[harmonic transition-state theory on optB88-vdW//rev-vdW-DF2] reaction TaH2Cp2* → TaH2(Cp)* + (Cp)* on N-terminated ε-TaN(10-11) (remark: the same calculation in rev-vdW-DF2 missed its lab check on barriers): log10 of the backward rate constant in s⁻¹ (300 °C, per site at unit coverages) = -0.7
[HSE06 (partly with r2SCAN force constants) + T-matrix and Boltzmann transport] alpha-gallium oxide, Mg at an interstitial site (Mg_i), charge +2, no free-carrier scattering, 1e20 defects/cm³, averaged over directions (remark: the same calculation in r2SCAN missed its lab check on dopants that give free carriers; the defect's scattering is probably a little low): lattice thermal conductivity at 200 K = 18.3 W/(m K), lattice thermal conductivity at 400 K = 9.17 W/(m K), lattice thermal conductivity at 600 K = 6.32 W/(m K)
[HISS] regular Hf-O bond near the o-Hf0.5Zr0.5O2(100)/a-Al2O3 interface, 0.0 Å into the amorphous Al2O3 from interface 1, total charge 0, reaction: among the atoms of Hf-O + H2, a step that breaks Hf-O and H-H and forms Zr-H, Al-H and O-H (remark: one path at one site in one model; a more direct path may be much lower; more than one step, with one saddle converged; not checked against measurements): energy of the transition state relative to the neutral site alone and H2 in the gas = 2.27 eV
[RPBE on r2SCAN geometries] ruthenium monosilicide (Pm-3m), Pd at an interstitial site (Pd_i) (remark: not checked against measurements; it pushes an atom of Si off its site): solution energy (against bulk Pd) = 6.82 eV
[DD-PBE0 on HSE06 geometries] rutile tin dioxide (P42/mnm), In replacing Sn (In_Sn), charge 0, spin 1/2, about Cs symmetry, nucleus: Sn with 6 O at 2.06 to 2.08 Å, 4.78 Å from the atom with the most spin, mean of 2 alike: net spin on the atom (in its Voronoi cell) = 0.000 electrons
[r2SCAN] 2H-MoS2 (P63/mmc), F on S's site next to O on S's site, 2H polytype, at the measured lattice, charge -1, Cs symmetry, local vibrational mode: the 2nd highest of 4 (remark: may lie within the host's longitudinal optical band): share of the mode's kinetic energy (on the defect's O) = 0.87, share of the mode's kinetic energy (on a Mo 2.06 Å from the defect's O) = 0.05, share of the mode's kinetic energy (on a Mo 2.07 Å from the defect's O) = 0.05, angle of the motion from the c axis (for the defect's O) = 89 degrees
[transition-state theory on r2SCAN+rVV10] hydroxylated monoclinic HfO2(-111) with 2.3 terminal and 2.3 bridging OH/nm², reaction O-H* + O-AlMe(OiPr)* → (O)2Al(OiPr)* + CH4 (later ligand exchange; following O-H* + AlMe2(OiPr) → O-AlMe(OiPr)* + CH4; the grafted Al is bonded to one O and one OH of the surface), 1.31 nm² cell (remark: this method missed its lab check on barriers): log10 of the rate constant of crossing the barrier in s⁻¹ (100 °C) = -8.4, log10 of the rate constant of crossing the barrier in s⁻¹ (200 °C) = -3.9, log10 of the rate constant of crossing the barrier in s⁻¹ (300 °C) = -0.9, log10 of the rate constant of crossing the barrier in s⁻¹ (400 °C) = 1.1
[binary-encounter-Bethe (BEB) theory on G0W0 levels//ωB97X-D3(BJ)] gaseous Fe(acac)3, name: tris(acetylacetonato)iron (remark: not checked against measurements): electron-impact ionization rate coefficient (Maxwellian electrons, kT = 2 eV) = 1.6e-15 m³/s, electron-impact ionization rate coefficient (Maxwellian electrons, kT = 3 eV) = 1.1e-14 m³/s, electron-impact ionization rate coefficient (Maxwellian electrons, kT = 5 eV) = 6.7e-14 m³/s, electron-impact ionization rate coefficient (Maxwellian electrons, kT = 10 eV) = 3.5e-13 m³/s
[a mean-field microkinetic model on r2SCAN+rVV10//rev-vdW-DF2 (worse than guessing on published processes)] thermal ALD of TiSi2 on Si-terminated C49-TiSi2(021) (axes a < c < b) from Ti(N(CH3)2)2Cl2, then SiH3N(CH3)2, doses: 10 Pa for 2 s then 100 Pa for 10 s, with 5 s purges (remark: this model missed its lab check; growth from the precursor alone may be false; the model has no sink for the precursor's carbon, so any that stays limits growth; no growth of TiSi2, with solid Si3N4 favoured; that may be false, as this functional puts deposition too far uphill): net Si growth per cycle (100 °C) = 0.00 atoms/nm², net Ti growth per cycle (100 °C) = 0.00 atoms/nm², net Si growth per cycle (200 °C) = 0.00 atoms/nm², net Ti growth per cycle (200 °C) = 0.00 atoms/nm², net Si growth per cycle (300 °C) = 0.022 atoms/nm², net Ti growth per cycle (300 °C) = 0.011 atoms/nm²
[RPBE//r2SCAN+rVV10] hydroxylated (001) surface of anatase TiO2, bearing 4.7 terminal OH groups per square nanometre, reaction O-H* + SiCl4 → O-SiCl3* + HCl (first ligand exchange), 1.28 nm² cell (remark: not checked against measurements): reaction energy (from the separated reactants to the separated products, at the best site found) = 0.01 eV
[RPBE//rev-vdW-DF2] Al(CH3)2Cl* → Al(CH3)2* + Cl* on O-precovered, Al-terminated RuAl(100) (16.7 O/nm²), 1.07 nm² cell (remark: the surface itself rearranges; the layer rearranges into a lower form than its reference; it may split as it lands; the layer has a lower arrangement that the search missed; counts from the reactant's rearranged layer): activation barrier from the adsorbed reactant = 0.28 eV
[HSE06 ΔSCF on r2SCAN geometries] amorphous oxide with a metal composition of In:Ga:Zn = 1:1:2, O atom (neighbours Zn at 1.88 Å (which has 3 O), Zn at 1.98 Å (4 O), Zn at 2.07 Å (4 O), In at 2.17 Å (6 O); 3.48 Å from the defect) at an O vacancy with one H 4.3 Å away (charge -1; as H on metal; the missing O was bonded to 2 In and 2 Zn; the metals nearest to the vacant site are In at 1.7 Å, Zn at 1.9 Å, Zn at 2.0 Å, Zn at 2.6 Å and Zn at 3.3 Å) (remark: not checked against measurements; a learned potential made the glass; it may ionize in a larger cell; metals trap two of the electrons, and in HSE06 such forms are almost never as stable as charge +1; includes a lasting rearrangement of the glass; without the cell's charged background, about 0.2 eV higher per unit of positive charge): core-level O 1s binding-energy shift (relative to its element's mean in the defect-free film) = 0.16 eV
[DD-r2SCAN] gallium arsenide, Mo replacing Ga (Mo_Ga), net spin 1 μB at charge 0 and 0 μB at charge -1 (remark: the spin is unsure; such values missed their lab check): vertical photoionization energy (electron release from charge -1) = 0.16 eV, vertical emission energy if radiative (hole capture at charge -1) = 1.19 eV, vertical photoionization energy (hole release from charge 0) = 1.32 eV
[r2SCAN on HSE06 geometries] alpha-alumina, Cd replacing Al (Cd_Al), charge +1, spin 1, about C3 symmetry, nucleus: O with 4 Al at 1.85 to 2.00 Å, 3.81 Å from the atom with the most spin, mean of 3 alike (remark: in a test radical the isotropic part was over 25% off the all-electron value): isotropic ¹⁷O hyperfine coupling a = -4.24 MHz, axial ¹⁷O hyperfine coupling b (A∥ = a + 2b) = -3.37 MHz
[HSE06 ΔSCF] a-Al2O3/a-InGaZn4O7 stack, added O atom (bonded to 1 O at 1.46 Å and 1 Al at 1.80 Å with an angle of 105°; 0.3 Å into the amorphous Al2O3 from the interface) at interstitial O (charge 0; 0.3 Å into the amorphous Al2O3 from the interface) in a stack (remark: atoms' shifts narrowly missed their lab check; one small model of the interface): core-level O 1s binding-energy shift (relative to the mean line inside the amorphous Al2O3 without the defect) = 1.57 eV
[RPBE//rev-vdW-DF2] the reaction Cu(hfac)(vtms)(g) + 2 Al(CH3CH(CH2)CH3)3(g) → CuAl2(s) + vtms(g) + 3/5 CF2CCHCCF(g) + 11/10 CH3CH(CH3)CH3(g) + 49/10 CH3C(CH2)CH3(g) + 2 CO(g) + 21/5 HF(g), hfac: hexafluoroacetylacetonate, vtms: vinyltrimethylsilane, SiC5H12 (remark: this method missed its lab check, putting depositions too far uphill): electronic reaction energy = 2.79 eV, reaction free energy with each gas at 1 bar (200 °C) = -6.15 eV, reaction free energy with each gas at 1 bar (300 °C) = -7.87 eV, reaction free energy with each gas at 1 bar (400 °C) = -9.58 eV